First-principles data

DFT (r2SCAN) run on InAl3Te6 (space group P31) finished: formation energy = -0.52 eV per atom